Computed values

IrPSe in P2_13 by r2SCAN+rVV10 => calculated density 10.21 g/cm³, energy above the convex hull of competing phases 17 meV atom⁻¹, cohesive energy of the solid 5.36 eV atom⁻¹; vs measured: density = 10.3 g/cm³ (pyrite type, 298 K, ordered, X-ray density)
InSiSe3 in P-31m by HSE06 => computed direct band gap 2.11 eV
Rh3Fe2LiO8 in P4_332 by r2SCAN+U => calculated density 6.20 g/cm³, energy above the convex hull of competing phases 11 meV atom⁻¹
BiInTe in Pnma, temperature: 600, bands: hse06, carriers: electrons, doping: 19 by strained cells' stresses (r2SCAN+rVV10) => longitudinal modulus used as AMSET input 34 GPa
Al20Nb3Ti in P312 by r2SCAN => modulus of rigidity (G) 59 GPa, tensile modulus 151 GPa
SnGeTeSe in Pmn2_1, temperature: 300 by Boltzmann equation in r2SCAN+rVV10 => average lattice thermal conductivity at 300 K from the Boltzmann transport equation with r2SCAN 2.40 W/(m K), lattice contribution to the thermal conductivity along the least conducting axis at 300 K, calculated by solving the BTE with the r²SCAN functional 0.77 W/(m K), κ_L,max/κ_L,min at 300 K (r2SCAN, BTE) 5.76, average phonon linewidth-to-frequency ratio at 300 K from the Boltzmann transport equation with r2SCAN 1.27 %, Wigner coherence term as a fraction of the total lattice thermal conductivity at 300 K (r2SCAN, Boltzmann transport) 2.60 %
Hf3CuSi3As3 in P4/nmm, (001) surface by r2SCAN => γ_surf 0.8 J/m^2
Ca2Th4P5 in P-3m1 by r2SCAN, from the optical spectrum => conduction-electron plasma energy 3.13 eV
Ti2PbBaO6 in Amm2 by HSE06 => computed E_gap 3.7 eV
Nb2Mg4O9 in P-3c1 by r2SCAN with the gap of HSE06, with independent particles => highest principal refractive index n_max (λ → ∞) 1.98, single-oscillator energy E_0 9.3 eV
La2O2Te in P-3m1, temperature: 300 by r2SCAN => lattice contribution to the c-axis thermal conductivity at 300 K from Boltzmann transport theory at the r2SCAN level 8.99 W/(m K)
technetium tetrafluoride(102) slab in I4/mmm by r2SCAN+rVV10 => γ_surf 0.3 J/m^2
Fe2Al2SiTe2 in P21/m by r2SCAN => largest site-resolved magnetic moment 2.38 μ_B, μ_0M_s 0.00 T, Fermi-level spin polarization magnitude 0.00 %, magnetic energy difference ΔE = E_other − E_FM (lowest-energy other order) -58 meV per magnetic atom
Bi5Tl7 in Cm by r2SCAN+rVV10 => net spin moment 0.0 μB per atom
Zr4N3 in P63/mmc by r2SCAN => ρ_ph(300 K) along the best-conducting direction (r2SCAN) 31.37 μΩ·cm, resistivity anisotropy ρ_max/ρ_min (r2SCAN) 2.70, phonon contribution to the resistivity at 77 K (Ziman formula, r2SCAN meta-GGA) 5.60 μΩ·cm, phonon-limited (1/ρ)(dρ/dT) at T = 300 K from r2SCAN 0.414 % per K, r2SCAN Drude scattering time τ at 300 K 8.2 fs, Drude plasma frequency calculated with r2SCAN 3.32 eV
ordered Sb2Te2.5Se0.5 in R-3m by r2SCAN+rVV10 => calculated density 6.25 g/cm³, energy above the convex hull of competing phases -3 meV atom⁻¹, cohesive energy of the solid 2.80 eV atom⁻¹
V5Ti2C4N3 in R-3m by r2SCAN => formation energy per atom -1.0 eV atom⁻¹
Y4As3Se in Pm-3m, spin-orbit: if heavy by r2SCAN => electrical resistivity due to phonon scattering at 300 K in the direction of highest conductivity (r²SCAN plus any spin-orbit coupling correction) 19.10 μΩ·cm, r2SCAN electrical resistivity anisotropy ratio (max/min, including any SOC correction) 1.00, r2SCAN Ziman electron-phonon resistivity at 77 K, SOC-corrected where applicable 2.61 μΩ·cm, temperature coefficient of the phonon-limited resistivity at 300 K (r2SCAN, with any spin-orbit correction) 0.367 % per K, Drude transport lifetime τ_tr at T = 300 K 18.6 fs, Drude plasma frequency calculated with r2SCAN 3.71 eV
YbCo2Al9 in P6/mmm by r2SCAN => modulus of rigidity (G) 62 GPa, tensile modulus 152 GPa
AlSiCN in Pmn21, (010) surface by r2SCAN => γ_surf 2.3 J/m^2
zinc hydride in Cmce by rev-vdW-DF2 => calculated density 3.33 g/cm³, energy above the convex hull of competing phases 298 meV atom⁻¹
Co2Fe in I4/mmm by r2SCAN => modulus of rigidity (G) 120 GPa, tensile modulus 300 GPa
ordered W0.5Mo0.5O3(10-11) slab in R3 by r2SCAN => γ_surf 0.5 J/m^2
Bi6PbO12(120) slab in P-1 by r2SCAN => γ_surf 0.3 J/m^2
TlAg5Se in P4/nmm by phonons alone in r2SCAN, at 300 K => electronic mean free path ℓ at T = 300 K calculated with r²SCAN 22.7 nm
thallium indium diselenide in R-3m by HSE06+D3 => formation energy per atom -0.6 eV atom⁻¹
tetragonal silver indium selenide by an optimally tuned hybrid (PBE-based) => SR exact-exchange weight from optimal tuning 30.9 %, spread Ω of the Wannier function used in the optimal tuning 2.55 Å²
Pt5Zn4Ga in Cmmm, (311) surface by r2SCAN+rVV10 => γ_surf 1.8 J/m^2
Al6Zr7C11 in R-3m by r2SCAN => mean atomic volume 12 Å³ per atom
Si(SO4)2 in P-3 by HSE06 => computed E_gap 7.5 eV
Y2Pb2O7 in Fd-3m, temperature: 300, grain: 50 by Boltzmann equation in PET-MAD, on a structure that the potential relaxed and DFT didn't => mean LTC at 300 K (phonon Boltzmann equation, machine-learned force field) 4.50 W/(m K), lattice contribution to the thermal conductivity at 300 K, maximum over all directions (Boltzmann transport, machine-learnt potential) 4.50 W/(m K), κ_L along the lowest-κ direction at 300 K (MLIP, BTE) 4.50 W/(m K), lattice thermal conductivity anisotropy ratio κ_max/κ_min at 300 K (BTE, machine-learned potential) 1.00, mean phonon thermal conductivity κ_ph at 300 K for isotopically pure material (Boltzmann transport, machine-learned force field) 4.50 W/(m K), average phonon linewidth-to-frequency ratio at 300 K from the Boltzmann transport equation with a machine-learned interatomic potential 3.64 %
Al2CuNi in Fm-3m by r2SCAN => r2SCAN resistivity of a square wire of width 8 nm at 300 K 15.5 μΩ·cm